First-principles data

When γ-Ni₂O₄Si (+1.6% biaxial strain in the (110) plane) is calculated with HSE06, the computed E_gap is 4.53 eV.
When ordered In₀.₈Al₀.₂As (R3m) is calculated with HSE06, the computed E_gap is 0.71 eV.
When intermetallic VMo₅Al₂ (P4̄m2) is calculated with SevenNet-0 (machine-learned potential), the lowest zone-center optical phonon frequency (negative if imaginary) is 134.1 cm^-1.
We ran r2SCAN on Lu₂Y₂GaN₅ (lutetium yttrium gallium nitride) (R3̄m) and found that its formation energy per atom is -1.59 eV atom⁻¹.
When ordered Cd₀.₆Zn₀.₄Se₀.₈Te₀.₂ (Cm) (at 6 GPa) is calculated with GLLB-SC, the computed E_gap is 1.57 eV.
We ran r2SCAN on ordered Ba₀.₅Ca₀.₅AgSn (Imm2) (-0.75% biaxial strain in the (100) plane) and found that its electronic DOS in a window of about ±0.2 eV centered on the Fermi energy is 0.268 states/eV per atom, its strain-induced change in total energy is 0.774 meV atom⁻¹ and its mean biaxial stress (tension positive) is -0.604 GPa.
When Sc₂O (scandium oxide) (P6₃mc) is calculated with r2SCAN+D3(BJ)-ATM, the mean atomic volume is 15.4 Å3/atom.
When ordered AlAs₀.₂₅Sb₀.₇₅ (I4̄2m) is calculated with PET-OMat-S (machine-learned potential), the elastic stiffness c44 is 39.66 GPa, the maximum phonon frequency at Γ (simulation cell) is 339.2 cm^-1, the ν (Hill average) is 0.255, the empirically estimated Vickers hardness is 4.618 GPa, the polycrystalline longitudinal elastic wave velocity v_l is 4.817 km/s and the transverse acoustic velocity v_T in polycrystalline form is 2.764 km/s.
We ran MS1 on BaRaPd2O6 (P3m1) and found that its formation energy per atom is -1.65 eV atom⁻¹.
When FeS (iron sulfide) (P4/nmm) (-1% uniaxial strain along [100]) is calculated with rVV10, the lowest zone-center optical phonon frequency (negative if imaginary) is 243.0 cm^-1.
When intermetallic Mg₆Ti₂NbPb₃ (C2/m) is calculated with MS-B86bl, the electronic DOS in a window of about ±0.4 eV centered on the Fermi energy is 0.656 states/eV per atom.
We ran r2SCAN on ordered Ga₀.₂₅Al₀.₇₅As₀.₂₅P₀.₇₅ (P3m1) and found that its lowest zone-center optical phonon frequency (negative if imaginary) is 66.41 cm^-1.
When intermetallic TaCu₂Al (P4mm) is calculated with r2SCAN, the phonon-limited basal-plane resistivity at 300 K is 12.24 micro-ohm cm, the phonon-induced electrical resistivity in the c direction at 300 K is 14.63 micro-ohm cm, the electron-phonon coupling constant λ is 0.307 and the conduction-electron mean free path at 300 K is 9.657 nm.
When intermetallic CoW (Pm3̄m) is calculated with SCAN (remark: not the ground state), the mean atomic volume is 13.2 Å3/atom.
We ran PET-OMAD-S (machine-learned potential) on LaMo₂Sn₂C (lanthanum molybdenum tin carbide) (P4/mmm) (remark: without LO-TO splitting) and found that its highest phonon wavenumber at q = 0 (without LO–TO splitting) is 505 cm^-1.
When Cs2TiSe3 (Cmcm) (-2% biaxial strain in the (010) plane) is calculated with HSE06, the length of lattice vector a is 12.86 Å, the unit-cell parameter b is 9.614 Å, the cell length c is 6.733 Å, the volumetric mass density is 4.392 g/cm3, the ⟨d_NN⟩ is 2.822 Å and the shortest Se nearest-neighbour distance is 2.353 Å.